First-principles data

* orthorhombic K2ZrO3 [#62]: HSE06 calculated lowest direct bandgap 5.38 eV
* orthorhombic CuAsSe(001) [#60]: r2SCAN E_surf 0.39 J/m²
* tetragonal Nb21S8 [#87]: r2SCAN+rVV10 total magnetic moment per atom 0.00 Bohr magnetons per atom
* tetragonal Ag8Cu8Zn8Sn7OsSe32 [#82]: HSEsol cell volume per atom 23.8 Å³/atom
* tetragonal Sr4Bi2O [#107]: r2SCAN+rVV10 total magnetic moment per atom 0.00 Bohr magnetons per atom
* Y2Ir2Al [Immm], (013) surface: LDA E_vac − E_F 3.78 eV
* hexagonal ErCuGe [#186]: PBEsol ρ 9.49 g/cm^3, decomposition energy ΔE_d (compound minus competing phases) -57 meV per atom, D(E_F) 0.14 per eV per atom
* wurtz-kesterite Li2ZnSnS4: r2SCAN+rVV10 formation energy -1.05 eV/atom
* cubic Ir2BeGa [#225], C interstitial: MS2 binding energy of a single interstitial C atom -3.26 eV, effective volume of one added carbon atom 7.9 Å3, C-induced change in net cell magnetic moment (one atom added) 0.00 Bohr magnetons
* Ca2GeO4 [Pbam]: DD-r2SCANH with spin-orbit coupling DD-r²SCANH E_g(min. direct) − E_g(fundamental) 0.10 eV
* cubic Pt2ZnAl [#225]: r2SCAN cell volume per atom 14.3 Å³/atom
* orthorhombic LaSI(010) [#61]: r2SCAN E_surf 0.23 J/m²